DFT results

NaC (I41/acd), (110) surface, 11.8 Å film by r²SCAN → calculated electronic band gap 3.50 eV
NiPdCo4S8 (F-43m) by PET-OMat-S (machine-learned potential) → ΔHf -0.43 eV per atom
WSSe (P-3m1), nanosheet, 1L by DFT-LDA → cleavage energy Ecl 0.21 J/m²
Sc2InN3 (P-3m1), (10-10) surface, 8.4 Å film by GGA-PBEsol → electron affinity 3.47 eV
Al₄GeO₈ (C2/m), (001) slab, film thickness 22.7 Å by GGA-PBEsol → calculated minimum vertical band gap 2.064 eV
cubic aluminum monophosphide, neutral lithium interstitial defect, supercell of 54 atoms by r²SCAN → largest displacement of a host atom 0.065 Å
Pt₂Ni₃ (C2/m), zinc dopant on a nickel site (site 1 of 2), substituted fraction x = 1/18 by GGA-PBE → energy of substitution -0.67 eV
SnPbSi₂O₈ (Pm) by GGA-PBEsol → V/N 10.4 Å3/atom
germanium carbide (GeC) (R3m), neutral carbon vacancy (site 5 of 5), supercell of 30 atoms, under germanium-rich conditions by MACE-MPA-0 (machine-learned potential) → formation enthalpy 2.09 eV
TiTaSi₄ (F222), (110) slab, film thickness 8.2 Å by DFT-LDA → specific surface energy 2.80 J/m²
AgAl (R-3m), (0001) slab, film thickness 9.0 Å by GGA-PBE (remark: doubtful) → density of states within about 0.2 eV of the Fermi energy 0.353 states/eV per atom
CoPt2Ni (Pmmm), (110) surface, 8.7 Å film by MACE-MPA-0 (machine-learned potential) → specific surface energy 1.77 J/m²